DFT results

zinc-blende CdSe (F-43m), (110) surface, 8.6 Å film
functional: PBE
surface energy: 0.27 J/m²

hexagonal AuPt (P-6m2, no. 187), (11-20) surface, thickness t = 7.0 Å
functional: PBE
remark: doubtful: it includes the strain energy of another functional's geometry
surface energy: 1.43 J/m²

CuAl (R-3m), (11-20) surface, 8.2 Å film
functional: LDA
remark: doubtful: it includes the strain energy of another functional's geometry
surface energy: 1.42 J/m²

NbAs (I41md), (110) surface, 7.3 Å film
functional: PET-OMat-S (machine-learned potential)
surface energy: 1.85 J/m²

tetragonal PdLi<sub>2</sub>H<sub>4</sub> (I4/mmm, no. 139), (101) surface, thickness t = 7.4 Å
functional: LDA
surface energy: 0.33 J/m²

tetragonal ZrTi<sub>2</sub>CN<sub>2</sub> (I4mm, no. 107), (110) surface, thickness t = 8.7 Å
functional: r²SCAN
surface energy: 1.45 J/m²

trigonal Co<sub>2</sub>Ir (P-3m1, no. 164), (11-20) surface, thickness t = 6.6 Å
functional: r²SCAN
remark: doubtful: it includes the strain energy of another functional's geometry
surface energy: 2.50 J/m²

baddeleyite-type HfO<sub>2</sub>, (010) surface, thickness t = 5.2 Å
functional: r²SCAN
remark: doubtful: it includes the strain energy of another functional's geometry
surface energy: 2.76 J/m²

WMo (Imma), (001) surface, 17.8 Å film
functional: r²SCAN
surface energy: 3.24 J/m²

rhombohedral NbSiC<sub>2</sub> (R3m, no. 160), (11-20) surface, thickness t = 8.0 Å
functional: PBE
remark: doubtful: it includes the strain energy of another functional's geometry
surface energy: 1.71 J/m²

wurtzite InAs (P6<sub>3</sub>mc, no. 186), (10-10) surface, thickness t = 7.4 Å
functional: PBE
surface energy: 0.41 J/m²
expt.: InAs (F-43m): surface energy = 0.43 J/m² (single crystal, (110) face, indentation)

TiSiC2 (R3m), (11-20) surface, 9.5 Å film
functional: PW91
remark: doubtful: it includes the strain energy of another functional's geometry
surface energy: 1.88 J/m²